Computed values

ordered BeSnP0.5As1.5 [#5], biaxially strained by +3% in the (001) plane | DFT-HSE06 | theoretical energy band gap 1.27 eV
SrCd2Bi2 [C2/m], on the lattice of SrZn2Bi2 | r2SCAN+SOC | theoretical energy band gap 0.00 eV
strontium bismuth selenide (SrBiSe3) [#12] | GLLB-SC | theoretical energy band gap 2.03 eV
CoCuAl2 intermetallic [#123] | LDA+SOC | theoretical energy band gap 0.00 eV
francium zinc phosphide (Fr4ZnP2) [#166] | r2SCAN+D3(BJ) | theoretical energy band gap 0.70 eV
RuAsP [#31], +3% biaxial strain parallel to (001), zero out-of-plane strain | DFT-HSE06 | theoretical energy band gap 0.92 eV [measured: unstrained RuAsP (phase not stated): optical gap 0.8 eV (298 K, approximate, sintered powder, diffuse reflectance)]
AlBN2 [#31] | GLLB-SC | theoretical energy band gap 6.96 eV
zinc-blende ZnSe [F-43m], +2.25% uniaxial strain along [110], other dimensions held | GLLB-SC | theoretical energy band gap 2.10 eV [measured: unstrained ZnSe (F-43m): band gap 2.6 eV (300 K)]
indium vanadium selenide (InVSe2) [#187], under +1.5% shear between [0001] and [1-100] | DFT-PBEsol | theoretical energy band gap 0.00 eV
SrAgIn [Imm2], -2.25% biaxial strain in the (001) plane, other dimensions held | DFT-PBEsol | theoretical energy band gap 0.00 eV
Cu10InSn intermetallic [#12], biaxially strained by -0.8% in the (010) plane | DFT-r2SCAN | theoretical energy band gap 0.00 eV
YScV2O8 [I-4] | DFT (LDA) | theoretical energy band gap 2.40 eV
W3Ti intermetallic [#123] | DFT-HSE06 | theoretical energy band gap 0.00 eV
ordered PbSi0.25Ge0.75 [#25] | DFT-HSE06 | theoretical energy band gap 0.00 eV
CaGe3S4 [Pm], -1.2% biaxial strain in the (010) plane | rVV10 | theoretical energy band gap 0.75 eV
MoCu3 intermetallic [#225] | DFT-HSE06 | theoretical energy band gap 0.00 eV
AlScGa intermetallic [#194], fixed MgScGa cell | N12 | theoretical energy band gap 0.00 eV
Ca4Al3GaAs4O4 [P1] | DFT-PBEsol | theoretical energy band gap 1.93 eV
ordered AlP0.6As0.4 [#44] | DFT-HSE06 | theoretical energy band gap 2.13 eV
yttrium molybdenum nitride (YMoN3) [#63] | DFT-PBEsol | theoretical energy band gap 0.64 eV
AgRhCu3 [P2/m] | DFT (LDA) | theoretical energy band gap 0.00 eV
ordered Zr0.5Ti0.5SiO4 [#119] | MS1 | theoretical energy band gap 3.00 eV
D022 VPt3 [I4/mmm] | SCAN+rVV10 | theoretical energy band gap 0.00 eV
KAuSe2 [P4/mbm], -1% biaxial strain in the (100) plane | WC | theoretical energy band gap 0.83 eV